compound; symmetry; system; method; remark; result
ordered NbW₀.₅Mo₁.₅; Cmm2; -; PET-OMat-S (machine-learned potential); -; formation energy -0.03 eV atom⁻¹
As₄CaMgZn₄; P1̄; neutral As self-interstitial, periodic cell with 30 atoms; PBEsol; doubtful; "net spin magnetisation per cell 0.377 μB; maximum atom-resolved spin moment 0.057 μB"